At the DFT (r2SCAN) level, intermetallic Zr2FeIr in P4/mmm, no. 123 shows a mean interband ε2 from 800 to 2500 nm of 36. According to DFT (r2SCAN), intermetallic YPd5Ga2 in I4/mmm, no. 139 has a mean interband ε2 from 800 to 2500 nm of 29. According to DFT (r2SCAN), La3RhGa3Si2 (lanthanum rhodium gallium silicide) in P-62m, no. 189 has a mean interband ε2 from 800 to 2500 nm of 22. According to DFT (r2SCAN), intermetallic RhPt2Cu in I4/mmm, no. 139 has a mean interband ε2 from 800 to 2500 nm of 71. According to r²SCAN+rVV10, δ-platinum dibismuthide has a mean interband ε2 from 800 to 2500 nm of 35. According to DFT (r2SCAN), dysprosium diselenide (DySe2) in P4/nmm, no. 129 has a mean interband ε2 from 800 to 2500 nm of 0.82. At the DFT (r2SCAN) level, Ti4GaSnN2 in P-6m2 shows a mean interband ε2 from 800 to 2500 nm of 34. According to DFT (r2SCAN), MgPt3Cu2 in Cmmm has a mean interband ε2 from 800 to 2500 nm of 34. According to DFT (r2SCAN), intermetallic Ba2Pt2Sn in Immm, no. 71 has a mean interband ε2 from 800 to 2500 nm of 22. At the DFT (r2SCAN) level, LaNiIrSnP in P4/nmm shows a mean interband ε2 from 800 to 2500 nm of 28. According to DFT (r2SCAN), LaPdSi3 in P2/m has a mean interband ε2 from 800 to 2500 nm of 27. According to r²SCAN+rVV10, MnVS4 in C2/m has a mean interband ε2 from 800 to 2500 nm of 14. At the DFT (r2SCAN) level, SrCaCuSi3 (strontium calcium copper silicide) in Fmmm, no. 69 shows a mean interband ε2 from 800 to 2500 nm of 13. At the DFT (r2SCAN) level, Ca2AgGeSi2 in Fmmm shows a mean interband ε2 from 800 to 2500 nm of 13. According to DFT (r2SCAN), La5Si3O in P63/mcm, no. 193 has a mean interband ε2 from 800 to 2500 nm of 20. According to DFT (r2SCAN), V7Mo3Cr2 in I4/mmm has a mean interband ε2 from 800 to 2500 nm of 46. According to DFT (r2SCAN), intermetallic CaAgGa2Al in I-4m2, no. 119 has a mean interband ε2 from 800 to 2500 nm of 18. According to DFT (r2SCAN), intermetallic HfVPd6 in P4/mmm, no. 123 has a mean interband ε2 from 800 to 2500 nm of 20. At the DFT (r2SCAN) level, intermetallic HfIr in Cmcm, no. 63 shows a mean interband ε2 from 800 to 2500 nm of 28. According to DFT (r2SCAN), intermetallic HfNb2Cr8Al in R3m, no. 160 has a mean interband ε2 from 800 to 2500 nm of 50. According to DFT (r2SCAN), Sc6SbAs2Te3 in C2/m has a mean interband ε2 from 800 to 2500 nm of 10. According to DFT (r2SCAN), intermetallic Y4Ru3Pt in P4/mmm, no. 123 has a mean interband ε2 from 800 to 2500 nm of 33. At the DFT (r2SCAN) level, intermetallic Ba2RhPdGa6 in R-3m, no. 166 shows a mean interband ε2 from 800 to 2500 nm of 38. At the DFT (r2SCAN) level, CoRuSi (cobalt ruthenium silicide) in P4/nmm, no. 129 shows a mean interband ε2 from 800 to 2500 nm of 40.